Computed values

- Ra2MnPuO6 (Fmmm): r2SCAN+U V/N 15.2 Å^3/atom
- La₂CuZn₂ (C2/m): DFT-r2SCAN NN Zn–Zn separation 2.49 Å, nearest-neighbour bond length d(Cu–Zn) 2.51 Å, nearest-neighbour bond length d(La–Cu) 3.02 Å, nearest-neighbour bond length d(La–Zn) 3.02 Å
- Tl₂WCl₈ (C2/m): r2SCAN+rVV10 Bader volume averaged over Tl sites 29.6 Å^3, Bader volume averaged over W sites 10.9 Å^3, Bader volume averaged over Cl sites 30.6 Å^3
- Rb3Ti3P7S25 (P63): r2SCAN+rVV10 hole effective mass mh* in the (001) plane 42 m_0, hole eff. mass (c direction) 1.4 m_0
- BiGaAsO₆ (P-31c): DFT-r2SCAN volume-specific absorption cross-section σ_abs/V of a small sphere in H₂O (400–700 nm) 16 μm²/μm³, volume-specific absorption cross-section σ_abs/V of a small sphere in H₂O (700–1350 nm) 12 μm²/μm³
- La₃SbAs (Pnma): r2SCAN+rVV10 formation energy from the elements -1.34 eV per atom
- Ag₂ZnGa₂ (Cmc2₁): DFT-r2SCAN volume-specific absorption cross-section σ_abs/V of a small sphere in H₂O (400–700 nm) 10 μm²/μm³, volume-specific absorption cross-section σ_abs/V of a small sphere in H₂O (700–1350 nm) 2.6 μm²/μm³
- CaBi₂TiO₆ (R3): DFT-r2SCAN Bader volume averaged over Ca sites 11.3 Å^3, Bader volume averaged over Bi sites 19.2 Å^3, Bader volume averaged over Ti sites 7.2 Å^3, Bader volume averaged over O sites 14.0 Å^3
- Sc₂CS (R-3m): DFT-r2SCAN bulk resistivity times mean free path along the axis where the product is largest 377 ×10⁻¹⁶ Ω m²
- InMo4O6 (P4/mbm): r2SCAN+U net magnetic moment μ 0.00 μ_B/atom
- Li₃SmDy₂S₆ (C2/m): DFT-r2SCAN formation energy from the elements -2.11 eV per atom
- SbP₂O₇ (P2₁): DFT-r2SCAN Sb 5s orbital occupancy per atom 1.3, occupied Sb 5s band centre relative to the VBM -7.79 eV, Sb 5p orbital occupancy per atom 1.2, occupied Sb 5p band centre relative to the VBM -7.99 eV, P 3p orbital occupancy per atom 1.0, occupied P 3p band centre relative to the VBM -7.45 eV
- RhIrCuGa (F-43m): DFT-r2SCAN Ga 4s orbital occupancy per atom 1.2, band center ε_4s − EF of occupied Ga states -7.36 eV, Ga 4p orbital occupancy per atom 2.3, band center ε_4p − EF of occupied Ga states -4.12 eV
- RbNa₆BiO₆ (R-3m): DFT-r2SCAN V/N 14.7 Å^3/atom
- SrLa₂SnO (P4/mmm): r2SCAN+rVV10 La 5d orbital occupancy per atom 2.1, band center ε_5d − EF of occupied La states -2.17 eV, La 4f orbital occupancy per atom 0.2, band center ε_4f − EF of occupied La states -2.41 eV, Sn 5s orbital occupancy per atom 1.4, band center ε_5s − EF of occupied Sn states -7.42 eV
- ZrNiZnIn (F-43m): DFT-r2SCAN volume-specific absorption cross-section σ_abs/V of a small sphere in H₂O (400–700 nm) 11 μm²/μm³, volume-specific absorption cross-section σ_abs/V of a small sphere in H₂O (700–1350 nm) 5.0 μm²/μm³
- C₃H₁₂B₅NO₁₀ (P-1): r2SCAN+rVV10 calculated direct gap Eg^dir 6.80 eV
- Pt₆TlSn (P4/mmm): DFT-r2SCAN Bader volume averaged over Pt sites 17.2 Å^3, Bader volume averaged over Tl sites 15.6 Å^3, Bader volume averaged over Sn sites 13.3 Å^3
- LaTiRh₂Al (I-4m2): DFT-r2SCAN mean imaginary dielectric constant ε₂ due to interband transitions at wavelengths of 800 to 2500 nm 36
- Nb₂Co₃Ir (P6₃/mmc): DFT-r2SCAN NN Co–Co separation 2.31 Å, nearest-neighbour bond length d(Co–Ir) 2.51 Å, nearest-neighbour bond length d(Nb–Co) 2.80 Å
- NaLi₂Bi₃S₆ (C2/m): DFT-r2SCAN r2SCAN band gap before spin-orbit correction 1.79 eV
- Cs3Ca2PaO6 (C2/m): DFT-r2SCAN Bader volume averaged over Cs sites 29.2 Å^3, Bader volume averaged over Ca sites 12.6 Å^3, Bader volume averaged over Pa sites 16.1 Å^3, Bader volume averaged over O sites 16.5 Å^3
- Y₂NiRhB₂N₂ (P-4m2): DFT-r2SCAN formation energy from the elements -1.27 eV per atom
- Sc₂MnZn₆ (P-3m1): DFT-r2SCAN largest sphere-integrated spin magnetic moment 3.62 Bohr magnetons
- Y₂NiGe₃ (Pmm2): DFT-r2SCAN unscreened free-carrier plasma energy ħω_p 3.46 eV, lowest principal unscreened plasma frequency 2.93 eV, ħω of the lowest plasmon 15.45 eV, quasi-static Q_LSPR (−ε1/ε2) at 633 nm 0.04, total solar absorptance of an opaque surface 47 %, T_vis of a 10 nm film 29 %
- Sr₃RhTi₂O₉ (P-3m1): DFT-r2SCAN DOS at EF 0.27 per eV per atom
- Ca₂PbBr₆ (C2/m): r2SCAN+rVV10 m*_DOS,h 4.0 m_0, effective density of states in the valence band at 300 K 2e+20 per cm³, energy spacing of the two uppermost valence bands 0.53 eV
- yavapaiite (potassium iron(III) sulfate): DFT-HSE06 calculated band gap 3.67 eV
- K₂CrS₃ (C2/c): r2SCAN+rVV10 V/N 24.9 Å^3/atom
- BaSn₂O₂(OH)₂ (P2₁/m): r2SCAN+rVV10 C11 70.3 GPa, C12 22.2 GPa, C13 20.5 GPa, C22 92.7 GPa, C23 11.4 GPa, C33 49.3 GPa
- NdSeS (P2₁/c): DFT-HSE06 (remark: 4f levels left out) calculated band gap 0.00 eV
- CsPaBr₆ (R-3m): r2SCAN+rVV10 calculated smallest direct gap including spin–orbit coupling (SOC) 1.97 eV